DFT results

## Cl8Cu2NaPa (space group P-1, #2)
r²SCAN+rVV10 shifted to the HSE06 gap results
refractive index at 589 nm: 1.50
direct absorption at 589 nm: 10 per μm

## Br8Hg2K2Ni (space group C2/m, #12)
r²SCAN+U+rVV10 shifted to the HSE06 gap results
refractive index at 589 nm (along b): 1.95
refractive index at 589 nm (at 12° from c): 1.97
refractive index at 589 nm (at 28° from a): 2.26

## FeAt2 (space group Ibam)
r²SCAN+rVV10 shifted to the HSE06 gap results
refractive index at 589 nm: 2.69

## Cl6CuMgRb (space group C2, #5)
r²SCAN+rVV10 shifted to the HSE06 gap results
refractive index at 589 nm: 1.34

## CNiO5 (space group P1, #1)
r²SCAN+U+rVV10 shifted to the HSE06 gap results
refractive index at 589 nm (at 38° from a): 1.62
refractive index at 589 nm (at 50° from c): 1.76
refractive index at 589 nm (at 32° from b): 1.96

## CeCl2F (space group C2/c, #15)
r²SCAN+U shifted to the HSE06 gap results
refractive index at 589 nm (along b): 1.69
refractive index at 589 nm (at 10° from c): 1.71
refractive index at 589 nm (nearly perpendicular to the bc plane): 1.76

## CrNO (space group C2/m, #12)
r²SCAN shifted to the HSE06 gap results
refractive index at 589 nm (at 34° from b): 4.01
refractive index at 589 nm (at 41° from c): 4.27
refractive index at 589 nm (at 21° from a): 5.06

## F8Rb2Ru (space group C2/m, #12)
r²SCAN shifted to the HSE06 gap results
refractive index at 589 nm (at 20° from a): 1.52
refractive index at 589 nm (at 43° from c): 1.64

## Ag5Bi2F12 (space group C2/m, #12)
r²SCAN shifted to the HSE06 gap results
refractive index at 589 nm: 1.24

## Cl4Fr2I2Pd (space group I4/mmm, #139)
r²SCAN+rVV10 shifted to the HSE06 gap results
refractive index at 589 nm: 2.68

## CrGeOS (space group P1)
r²SCAN shifted to the HSE06 gap results
refractive index at 589 nm (at 39° from b): 2.34
refractive index at 589 nm (at 19° from a): 2.61
refractive index at 589 nm (nearly perpendicular to the ab plane): 2.93

## C36H34O4 (space group P-1)
r²SCAN+rVV10 shifted to the HSE06 gap results
refractive index at 589 nm: 3.23
birefringence at 589 nm: 4.062

## Ir5O15Sr6 (space group R32, #155)
r²SCAN shifted to the HSE06 gap results
refractive index at 589 nm: 4.34

## NbO6Ta2 (space group P42/mnm, #136)
r²SCAN shifted to the HSE06 gap results
refractive index at 589 nm: 2.93

## Li5Ni3Co2O10 (space group P-1)
r²SCAN+U shifted to the HSE06 gap results
refractive index at 589 nm: 2.22

## Y5Os2O12 (space group C2/m)
r²SCAN shifted to the HSE06 gap results
refractive index at 589 nm: 1.53
direct absorption at 589 nm: 21 per μm

## BiCs4K2P (space group P-6m2, #187)
r²SCAN+rVV10 shifted to the HSE06 gap results
refractive index at 589 nm: 1.49

## Ce2ILaO4 (space group P4/mmm, #123)
r²SCAN+U shifted to the HSE06 gap results
refractive index at 589 nm (across c): 2.14
refractive index at 589 nm (along c): 2.01

## Na3Ca2TcO6 (space group C2/m)
r²SCAN shifted to the HSE06 gap results
refractive index at 589 nm: 1.19

## C12H14FeN4O6 (space group P-1, #2)
r²SCAN+rVV10 shifted to the HSE06 gap results
refractive index at 589 nm: 1.64

## FeH4Rb (space group C2/m, #12)
r²SCAN shifted to the HSE06 gap results
refractive index at 589 nm: 1.75

## BiO6OsRb (space group P312, #149)
r²SCAN shifted to the HSE06 gap results
refractive index at 589 nm: 1.09

## Cs2SeBr2F4 (space group I4/mmm)
r²SCAN+rVV10 shifted to the HSE06 gap results
refractive index at 589 nm: 2.91

## InCrF3 (space group C2/m)
r²SCAN+U+rVV10 shifted to the HSE06 gap results
refractive index at 589 nm: 2.31